Simulation summary

the reaction HI* → H* + I* on Al-terminated θ-CuAl2(001) precovered with 13.7 O per nm², 1.46 nm² cell | harmonic transition-state theory on optB88-vdW//rev-vdW-DF2 (remark: the same calculation in rev-vdW-DF2 missed its lab check on clean surfaces' barriers; the surface itself rearranges; the layer rearranges into a lower form than its reference; the layer has a lower arrangement that the search missed; the barrier may be far too high, as the path may not begin at the reactant's lowest pose; the saddle has no imaginary mode on a rigid slab; counts from the reactant's rearranged layer; the top may be too high, as its layer is in a higher form than the reactant's; may include a further rebuilding of the surface; the saddle is mainly another motion than the bond's breaking) | log10 kb (s⁻¹ per site, unit coverages) at 300 °C -20.8
Al(CH3)3Cl* → Al(CH3)2Cl* + CH3* on Al-terminated Al3Ti(110) | harmonic transition-state theory on r2SCAN+rVV10//rev-vdW-DF2 (remark: the same calculation in rev-vdW-DF2 missed its lab check on barriers; an adsorbate has partly split) | log10 kb (s⁻¹ per site, unit coverages) at 300 °C 5.8
the reaction SiH3CH3* → CH3* + SiH3* on Ru(0001) | harmonic transition-state theory on RPBE//rev-vdW-DF2 (remark: it probably has a faster way to split; only an estimate, as no saddle converged; a reactant or product has no intact minimum) | log10 kb (s⁻¹ per site, unit coverages) at 300 °C 6.3
surface decomposition of MoOI4* to MoOI3* + I* on the Si termination of tetragonal-phase MoSi2(112) | harmonic transition-state theory on rev-vdW-DF2 (remark: this method missed its lab check on barriers) | log10 kb (s⁻¹ per site, unit coverages) at 300 °C -0.5 | base-10 logarithm of the reactive sticking coefficient at 300 °C 0.0
surface reaction SiF2N(CH3)2(a) → N(CH3)2(a) + SiF2(a) over Ni-terminated Ni2Si(100) (δ phase, axes b < a < c) | harmonic transition-state theory on r2SCAN+rVV10//rev-vdW-DF2 (remark: the same calculation in rev-vdW-DF2 missed its lab check on barriers; a lower minimum than the products' lies just after the saddle) | log10 kb (s⁻¹ per site, unit coverages) at 300 °C 7.2
surface reaction CH3C(CH2)N_ads → CH2C(CH2)N_ads + H_ads on NiSi(111), Ni/Si termination | harmonic transition-state theory on r2SCAN+rVV10//rev-vdW-DF2 (remark: the same calculation in rev-vdW-DF2 missed its lab check on barriers; the surface itself rearranges) | log10 kb (s⁻¹ per site, unit coverages) at 300 °C -1.3
H-transfer step N2H4(ad) + hfac(ad) → NH2NH(ad) + hfacH(ad) on the (211) facet of Rh, Hhfac: hexafluoroacetylacetone (enol), hfac: hexafluoroacetylacetonate | harmonic transition-state theory on optB88-vdW//rev-vdW-DF2 (remark: the same calculation in rev-vdW-DF2 missed its lab check on barriers) | log10 kb (s⁻¹ per site, unit coverages) at 300 °C 9.0
the reaction Si2* → 2 Si* on Si-terminated TaSi2(10-12) | harmonic transition-state theory on RPBE//rev-vdW-DF2 (remark: the saddle has no imaginary mode on a rigid slab; the surface itself rearranges) | log10 kb (s⁻¹ per site, unit coverages) at 300 °C 7.3
HF(a) → F(a) + H(a) on the Mo(110) surface predosed with carbon to a coverage of 11.6 atoms/nm², 1.12 nm² surface supercell | harmonic transition-state theory on r2SCAN+rVV10//rev-vdW-DF2 (remark: the same calculation in rev-vdW-DF2 missed its lab check on clean surfaces' barriers; the surface itself rearranges; the layer rearranges into a lower form than its reference; the layer has a lower arrangement that the search missed; counts from the reactant's rearranged layer; the search may have missed a lower arrangement of the layer; may include a further rebuilding of the surface) | log10 kb (s⁻¹ per site, unit coverages) at 300 °C -7.0
the reaction N2H4* + F* → NH2NH* + HF* on Ir(111) | harmonic transition-state theory on r2SCAN+rVV10//rev-vdW-DF2 (remark: the same calculation in rev-vdW-DF2 missed its lab check on barriers) | log10 kb (s⁻¹ per site, unit coverages) at 300 °C 9.8
reaction H2O* + Cl* → HCl* + OH* on Si-terminated NiSi2(111) | harmonic transition-state theory on rev-vdW-DF2 (remark: this method missed its lab check on barriers) | log10 kb (s⁻¹ per site, unit coverages) at 300 °C 11.5
elementary step Mo(NH2)Cl* → Mo(NH)Cl* + H* on β-Mo2N(001) (Mo/N termination) | harmonic transition-state theory on optB88-vdW//rev-vdW-DF2 (remark: the same calculation in rev-vdW-DF2 missed its lab check on barriers) | log10 kb (s⁻¹ per site, unit coverages) at 300 °C 1.8
SiHBr3* → SiBr3* + H* on the Si-terminated NbSi2(10-12) surface | harmonic transition-state theory on RPBE//rev-vdW-DF2 (remark: no saddle was found on the path) | log10 kb (s⁻¹ per site, unit coverages) at 300 °C 6.0 | base-10 logarithm of the reactive sticking coefficient at 300 °C -7.0
surface decomposition of SiF2N(CH3)2* to SiFN(CH3)2* + F* on the Si termination of tetragonal-phase WSi2(112) | harmonic transition-state theory on optB88-vdW//rev-vdW-DF2 (remark: the same calculation in rev-vdW-DF2 missed its lab check on barriers; a lower minimum than the products' lies just after the saddle) | log10 kb (s⁻¹ per site, unit coverages) at 300 °C 9.4
CCC* dissociation into C2* and C* on the Si-terminated PtSi(011) surface (lattice parameters b < a < c) | harmonic transition-state theory on RPBE//rev-vdW-DF2 (remark: the barrier may be too low, as DFT didn't follow the whole path) | log10 kb (s⁻¹ per site, unit coverages) at 300 °C 4.2
SiHF3* dissociation to SiHF2* + F* at the (110) surface of tungsten | harmonic transition-state theory on RPBE//rev-vdW-DF2 (remark: it probably has a faster way to split; the saddle is mainly another motion than the bond's breaking) | log10 kb (s⁻¹ per site, unit coverages) at 300 °C -0.4 | base-10 logarithm of the reactive sticking coefficient at 300 °C -10.5
reaction Ti(CH3)Cl3* + SiI3* → Ti(CH3)Cl2* + SiClI3* on the Si-terminated C54-TiSi2(111) surface | harmonic transition-state theory on rev-vdW-DF2 (remark: this method missed its lab check on barriers; a pose that displaces a surface atom is lower; close to its periodic image, so may depend on the cell's size; further bonds break past the saddle) | log10 kb (s⁻¹ per site, unit coverages) at 300 °C 13.1
surface reaction MoCl5(ads) + SiCl3(ads) → MoCl4(ads) + SiCl4(ads) on Si-terminated Mo3Si(110) | harmonic transition-state theory on optB88-vdW//rev-vdW-DF2 (remark: the same calculation in rev-vdW-DF2 missed its lab check on barriers; a lower minimum than the products' lies just after the saddle) | log10 kb (s⁻¹ per site, unit coverages) at 300 °C 12.6
IrF6 + AlCl3 → IrF5 + AlCl3F reaction with all species adsorbed on Al/Ir-terminated IrAl(110) | harmonic transition-state theory on RPBE//rev-vdW-DF2 (remark: only an estimate, as no saddle converged) | log10 kb (s⁻¹ per site, unit coverages) at 300 °C -16.3
surface reaction AlClI_ads → AlI_ads + Cl_ads on RhAl(110), Al/Rh termination | harmonic transition-state theory on RPBE//rev-vdW-DF2 (remark: a lower path, on which other bonds change too, may exist) | log10 kb (s⁻¹ per site, unit coverages) at 300 °C 9.1
reaction Ti(N(CH3)2)2Cl* + Al(CH3)3Cl* → Ti(N(CH3)2)2(CH3)Cl* + Al(CH3)2Cl* on Al-terminated γ-TiAl(110) | harmonic transition-state theory on rev-vdW-DF2 (remark: this method missed its lab check on barriers; only an estimate, as no saddle converged) | log10 kb (s⁻¹ per site, unit coverages) at 300 °C -2.1
Ta(CH3)3Cl2* → Ta(CH3)2Cl2* + CH3* on Al-terminated Al3Ta(110) | harmonic transition-state theory on RPBE//rev-vdW-DF2 (remark: DFT didn't follow the whole path) | log10 kb (s⁻¹ per site, unit coverages) at 300 °C -5.6 | base-10 logarithm of the reactive sticking coefficient at 300 °C -16.0
acac transfer from adsorbed Al(acac)(CH3) to the Al/Co-terminated CoAl(110) surface to leave adsorbed Al(CH3), acac: acetylacetonate | harmonic transition-state theory on rev-vdW-DF2 (remark: this method missed its lab check on barriers; the saddle has no imaginary mode on a rigid slab; DFT didn't follow the whole path) | log10 kb (s⁻¹ per site, unit coverages) at 300 °C 9.6
conversion of H2O* + O* to 2 OH* on the Si-terminated CoSi2(111) slab | harmonic transition-state theory on r2SCAN+rVV10//rev-vdW-DF2 (remark: the same calculation in rev-vdW-DF2 missed its lab check on barriers; a lower minimum than the products' lies just after the saddle; no saddle, as the path falls straight to the products) | log10 kb (s⁻¹ per site, unit coverages) at 300 °C 2.8